Computed values

Compound  Theory  Remark  Result
Pn-3m SiC2N4(111) on R-3c Al2O3(0001)  r2SCAN+rVV10 with HSE06 band edges  -  valence-band edge of SiC₂N₄ above that of Al₂O₃ 0.42 eV; conduction-band edge of SiC₂N₄ above that of Al₂O₃ -2.22 eV
F4̄3m Li₂AgSb(110) on F4̄3m ZnSe(110)  r2SCAN+rVV10 with HSE06 band edges  -  valence-band edge of Li₂AgSb above that of ZnSe 1.96 eV; conduction-band edge of Li₂AgSb above that of ZnSe 0.28 eV
F4̄3m ZnS(110) on P4̄m2 Si₃Ge(112) [diamond structure (110)]  r2SCAN+rVV10 with HSE06 band edges  not checked against measurements  valence-band edge of ZnS above that of Si₃Ge -1.89 eV; conduction-band edge of ZnS above that of Si₃Ge 0.69 eV
Fm3̄m PbTe(110) on Pm3̄m KMgH₃(110)  r2SCAN+rVV10 with HSE06 band edges  -  valence-band edge of PbTe above that of KMgH₃ 1.82 eV
P4mm BaTiO₃(100) on P3̄m1 SrZn₂As₂(101̄1)  r2SCAN+rVV10 with HSE06 band edges  -  valence-band edge of BaTiO₃ above that of SrZn₂As₂ -3.47 eV; conduction-band edge of BaTiO₃ above that of SrZn₂As₂ -1.28 eV
I4̄2d MgSiAs₂(001) on I4̄2d MgGeAs₂(001), fit 2  r2SCAN+rVV10 with HSE06 band edges  not checked against measurements  valence-band edge of MgSiAs₂ above that of MgGeAs₂ -0.21 eV; conduction-band edge of MgSiAs₂ above that of MgGeAs₂ 0.04 eV
P3121 Se(10-10) on P-3m1 La2O3(0001)  r2SCAN+rVV10 with HSE06 band edges  -  valence-band edge of Se above that of La₂O₃ 0.97 eV; conduction-band edge of Se above that of La₂O₃ -2.73 eV
P4/nmm LaOBr(001) on P4₂/nmc ZrO₂(001)  r2SCAN+rVV10 with HSE06 band edges  -  valence-band edge of LaOBr above that of ZrO₂ 1.11 eV; conduction-band edge of LaOBr above that of ZrO₂ 0.44 eV